AgAuBr4 (C2/m) / PET-MAD-S 1.6+D3(BJ) (machine-learned potential) / cell volume per atom 30.1 Å³/atom
Cd$_3$HgTe$_4$ (Pm$\bar{3}$m) / WC / N(E) within ~0.2 eV of E$_F$ 0.466 states/eV per atom